BeNb2O4 in P63/mmc, No. 194 was studied in DFT (r2SCAN), where its net magnetic moment equals 0.00 μB per atom.
TaW4H in Cmcm, No. 63 was studied in r2SCAN+D4, where its net magnetic moment equals 0.00 μB per atom.
Sm3Bi7 in Immm, No. 71 was studied in r2SCAN+rVV10 (remark: 4f moments left out), where its net magnetic moment equals 0.00 μB per atom.
Within DFT (r2SCAN), KBiO2 in C2/c, No. 15 is found to have a net magnetic moment of 0.00 μB per atom.
Within r2SCAN+rVV10, Cs4Si4Te3Se7 in Cc, No. 9 is found to have a net magnetic moment of 0.00 μB per atom.
Pd16Se7 in I-43m, No. 217 was studied in DFT (r2SCAN), where its net magnetic moment equals 0.00 μB per atom.
PrNiSi in I41md, No. 109 was studied in DFT (r2SCAN) (remark: 4f moments left out), where its net magnetic moment equals 0.00 μB per atom.
KHf4(CN2)2F13 in P-421m, No. 113 was studied in DFT (r2SCAN), where its net magnetic moment equals 0.00 μB per atom.
Within r2SCAN+U, FeNbO4 in Pbcn is found to have a net magnetic moment of 0.00 μB per atom.
Within r2SCAN+rVV10, Lu2ZrS5 in Pnma, No. 62 is found to have a net magnetic moment of 0.00 μB per atom.
CrTaO4 in P2/m, No. 10 was studied in r2SCAN+U (remark: the magnetic order is undecided), where its net magnetic moment equals 0.25 μB per atom.
KIn4(PF6)4Br in I4, No. 79 was studied in r2SCAN+rVV10, where its net magnetic moment equals 0.00 μB per atom.
Ni3Hf7S14 in P-3, No. 147 was studied in DFT (r2SCAN), where its net magnetic moment equals 0.00 μB per atom.
TiO2-OI in Pbca, No. 61 was studied in DFT (r2SCAN), where its net magnetic moment equals 0.00 μB per atom.
Within DFT (r2SCAN), NaC6 in Pmmm, No. 47 is found to have a net magnetic moment of 0.00 μB per atom.
Within DFT (r2SCAN), CoGaGe in F-43m, No. 216 is found to have a net magnetic moment of 0.00 μB per atom.
Within r2SCAN+rVV10, KSrP in P4/nmm, No. 129 is found to have a net magnetic moment of 0.00 μB per atom.
Mg4InGa3Sb4Se4 in Pm, No. 6 was studied in r2SCAN+rVV10, where its net magnetic moment equals 0.00 μB per atom.
Within DFT (r2SCAN), Mn3FeNi6 in P4/mmm, No. 123 (remark: the magnetic order is undecided) is found to have a net magnetic moment of 1.88 μB per atom.
Within DFT (r2SCAN), KSr2Ta3O9 in P4/mmm, No. 123 is found to have a net magnetic moment of 0.00 μB per atom.
Rb2SnTe4 in P21/m was studied in r2SCAN+rVV10, where its net magnetic moment equals 0.00 μB per atom.
Within DFT-PBEsol, Mg2Ni9Ge7 in P-3m1, No. 164 is found to have a net magnetic moment of 0.00 μB per atom.
zinc-blende GeC in F-43m was studied in hybrid DFT (HSE06), where its net magnetic moment equals 0.00 μB per atom.
chalcopyrite CdSiAs2 in I-42d was studied in r2SCAN+rVV10, where its net magnetic moment equals 0.00 μB per atom.